Calculated properties

When TlBiZn2Cl8 (R-3) is calculated with r2SCAN+rVV10 shifted to the HSE06 gap, the long-wavelength limit of the optical refractive index n_∞ is 1.97, the electronic part of the relative permittivity (ε_el) is 3.88, the refractive index n (λ = 589 nm) is 2.03, the optical anisotropy Δn in the long-wavelength limit is 0.010, the refractive-index anisotropy at 589 nm is 0.011 and the reciprocal dispersive power is 23.